Crystal  System  Method  Remark  Calculated doping-induced band gap change between the host-like band edges [eV]
InP (F-43m) with Sb replacing 3.12% of the P atoms (6.1×10²⁰ cm⁻³)  neutral dopants in a periodic supercell, lattice constants fixed at the undoped r2SCAN+rVV10 values, without SOC  LAK on r2SCAN geometries  the same calculation in HSE06 missed its lab check  -0.052
AlAs (F-43m) with Si replacing 3.12% of the Al atoms (6.8×10²⁰ cm⁻³)  periodic charge-neutral doping, pristine r2SCAN lattice constants, SOC not included  DFT-r2SCAN  the same calculation in HSE06 missed its lab check  -0.026
GaAs (F-43m) with P on 6.25% of the As sites (1.4×10²¹ cm⁻³)  periodic array of neutral dopants, at the undoped r2SCAN lattice, no spin-orbit coupling  HSE06 on r2SCAN geometries  this method missed its lab check  0.021
crystalline GaSb (F-43m) containing 6.25 Zn_Ga impurities per hundred Ga sites (1.1×10²¹ cm⁻³)  neutral dopants in a periodic supercell, lattice constants fixed at the undoped r2SCAN+rVV10 values, without SOC  DFT-r2SCAN  the same calculation in HSE06 missed its lab check  0.016
GaN (P63mc) with Hf on 2.78% of the Ga sites (1.2×10²¹ cm⁻³)  periodic array of neutral dopants, at the undoped r2SCAN lattice, no spin-orbit coupling  LAK on r2SCAN geometries  the same calculation in HSE06 missed its lab check  0.050
crystalline BAs (F-43m) containing 6.25 C_As impurities per hundred As sites (2.3×10²¹ cm⁻³)  periodic charge-neutral doping, pristine r2SCAN lattice constants, SOC not included  HSE06 on r2SCAN geometries  this method missed its lab check  -0.070
2H-MoS2 (space group P63/mmc) with Br replacing 1.56% of the S atoms (5.8×10²⁰ cm⁻³)  3D bulk layered phase, charge-neutral ordered dopants, undoped r2SCAN+rVV10 cell, dopant site with only a mirror plane (m), no spin-orbit  LAK on r2SCAN+rVV10 geometries  not checked against measurements; another form is close in energy, and other methods may prefer it; other states lie between the host-like edges  -0.011
β-Ga2O3 (C2/m) with Se on 4.17% of the Ga sites (1.6×10²¹ cm⁻³)  periodic array of neutral dopants, site beside 4 O, at the undoped r2SCAN lattice, site symmetry m, no spin-orbit coupling  DFT-r2SCAN  not checked against measurements; another form is close in energy, and other methods may prefer it; other states lie between the host-like edges  0.277
Br-doped In2O3 (Ia-3, 4.17% of O sites substituted, 1.9×10²¹ cm⁻³)  periodic charge-neutral doping, pristine r2SCAN lattice constants, SOC not included  LAK on r2SCAN geometries  the same calculation in HSE06 missed its lab check  0.067
HfS2 (P-3m1) with N on 1.04% of the S sites (3.1×10²⁰ cm⁻³)  bulk layered crystal, periodic array of neutral dopants, at the undoped r2SCAN+rVV10 lattice, no spin-orbit coupling  TASK on r2SCAN+rVV10 geometries  the same calculation in HSE06 missed its lab check  0.012
InSb (F-43m) with Y replacing 3.12% of the In atoms (4.5×10²⁰ cm⁻³)  neutral dopants in a periodic supercell, lattice constants fixed at the undoped r2SCAN+rVV10 values, without SOC  TASK on r2SCAN geometries  the same calculation in HSE06 missed its lab check  0.156
AlN (P63mc) with In on 2.78% of the Al sites (1.3×10²¹ cm⁻³)  periodic array of neutral dopants, at the undoped r2SCAN lattice, no spin-orbit coupling  TASK on r2SCAN geometries  the same calculation in HSE06 missed its lab check  -0.340
γ-InSe (R3m) doped with Br on 3.12% of the Se sites (5.3×10²⁰ cm⁻³)  bulk layered crystal, neutral periodic doping, site neighboring 3 In on the upper (+z) half of its layer, lattice not relaxed after doping (undoped r2SCAN+rVV10), site symmetry 3m, without SOC  r2SCAN on r2SCAN+rVV10 geometries  the same calculation in HSE06 missed its lab check; another form is close in energy, and other methods may prefer it  -0.013
wurtzite CdS (P63mc) with an Cl-for-S substitution level of 1.39%, 2.8×10²⁰ per cm³  neutral dopants in a periodic supercell, lattice constants fixed at the undoped r2SCAN+rVV10 values, without SOC  DFT-r2SCAN  the same calculation in HSE06 missed its lab check  -0.015
R3m-structured InGaZnO4 with 4.9×10²⁰ Sb atoms per cubic centimeter in place of 4% of its Zn atoms  crystalline, separate Ga and Zn layers, periodic dopants (q = 0, site sym. m), undoped r2SCAN cell, w/o SOC  LAK on r2SCAN geometries  the same calculation in HSE06 missed its lab check  0.274
R3m-structured InGaZnO4 with 7.7×10²⁰ La atoms per cubic centimeter in place of 6.25% of its Ga atoms  Ga/Zn layer-ordered crystal, periodic neutral dopants, pristine r2SCAN cell, no SOC  LAK on r2SCAN geometries  the same calculation in HSE06 missed its lab check  0.083
AlSb (F-43m) with Ge on 6.25% of the Sb sites (1.1×10²¹ cm⁻³)  periodic array of neutral dopants, at the undoped r2SCAN+rVV10 lattice, no spin-orbit coupling  HSE06 on r2SCAN geometries  this method missed its lab check  -0.072
S-doped InN (P63mc, 6.25% of N sites substituted, 2.0×10²¹ cm⁻³)  periodic charge-neutral doping, pristine r2SCAN lattice constants, SOC not included  LAK on r2SCAN geometries  the same calculation in HSE06 missed its lab check  0.042
α-Ga2O3 (R-3c) with 1.04 at.% of the O sublattice occupied by H (6.5×10^20 cm^-3)  periodic charge-neutral doping, pristine r2SCAN lattice constants, SOC not included  TASK on r2SCAN geometries  the same calculation in HSE06 missed its lab check  0.066
crystalline AlP (F-43m) containing 6.25 Sn_Al impurities per hundred Al sites (1.5×10²¹ cm⁻³)  periodic charge-neutral doping, pristine r2SCAN lattice constants, SOC not included  TASK on r2SCAN geometries  the same calculation in HSE06 missed its lab check  -0.072
rutile GeO2 (P42/mnm) with a 2.08% Hf fraction on the Ge sublattice (7.5×10²⁰ cm⁻³)  periodic charge-neutral doping, pristine r2SCAN lattice constants, SOC not included  LAK on r2SCAN geometries  the same calculation in HSE06 missed its lab check  0.109
CdTe (F-43m) with Cl on 6.25% of the Te sites (9.0×10²⁰ cm⁻³)  periodic array of neutral dopants, at the undoped r2SCAN+rVV10 lattice, no spin-orbit coupling  HSE06 on r2SCAN geometries  this method missed its lab check  -0.181
2H-WS2 (space group P63/mmc) with Ti replacing 4.17% of the W atoms (7.7×10²⁰ cm⁻³)  periodically doped bulk layered solid, neutral dopants, cell held at the pristine r2SCAN+rVV10 size and shape, no spin-orbit interaction  TASK on r2SCAN+rVV10 geometries  not checked against measurements; its carriers just fill a band of the ordered array, and might be free in a random alloy  -0.126
InAlP2 (P-4m2) with Se on 3.12% of the P sites (6.8×10²⁰ cm⁻³)  ordered alloy, periodic array of neutral dopants, at the undoped r2SCAN lattice, no spin-orbit coupling  TASK on r2SCAN geometries  the same calculation in HSE06 missed its lab check; the band edge that is followed isn't the host's outermost in this method  -0.013
2H-MoTe2 (P63/mmc) with S on 2.08% of the Te sites (5.4×10²⁰ cm⁻³)  bulk layered crystal, periodic array of neutral dopants, at the undoped r2SCAN+rVV10 lattice, no spin-orbit coupling  HSE06 on r2SCAN+rVV10 geometries  this method missed its lab check  -0.004
Zn2SnO4 (P4122) with 6.25% of the Zn sites occupied by Sb (1.5×10²¹ cm⁻³)  neutral impurity under periodic boundary conditions, site surrounded by 4 O, site-symmetry group 2, cell held at the undoped r2SCAN lattice, without spin-orbit coupling  LAK on r2SCAN geometries  the same calculation in HSE06 missed its lab check  0.618
2H-MoSe2 (space group P63/mmc) with Si replacing 2.08% of the Se atoms (6.7×10²⁰ cm⁻³)  periodically doped bulk layered solid, neutral dopants, cell held at the pristine r2SCAN+rVV10 size and shape, no spin-orbit interaction  LAK on r2SCAN+rVV10 geometries  not checked against measurements; other states lie between the host-like edges  0.069
crystalline AlP (F-43m) containing 6.25 C_P impurities per hundred P sites (1.5×10²¹ cm⁻³)  periodic charge-neutral doping, pristine r2SCAN lattice constants, SOC not included  TASK on r2SCAN geometries  the same calculation in HSE06 missed its lab check  -0.028
α-Ga2O3 (R-3c) with F on 4.17% of the O sites (2.6×10²¹ cm⁻³)  periodic array of neutral dopants, at the undoped r2SCAN lattice, no spin-orbit coupling  HSE06 on r2SCAN geometries  this method missed its lab check  -0.331
α-Ga2O3 (R-3c) with a 3.12% Nb fraction on the Ga sublattice (1.3×10²¹ cm⁻³)  periodic charge-neutral doping, pristine r2SCAN lattice constants, SOC not included  TASK on r2SCAN geometries  the same calculation in HSE06 missed its lab check; other states lie between the host-like edges  0.135
I-doped In2O3 (Ia-3, 4.17% of O sites substituted, 1.9×10²¹ cm⁻³)  periodic charge-neutral doping, pristine r2SCAN lattice constants, SOC not included  HSE06 on r2SCAN geometries  this method missed its lab check  -0.044
crystalline AlAs (F-43m) containing 6.25 Cd_Al impurities per hundred Al sites (1.4×10²¹ cm⁻³)  periodic charge-neutral doping, pristine r2SCAN lattice constants, SOC not included  TASK on r2SCAN geometries  the same calculation in HSE06 missed its lab check  -0.110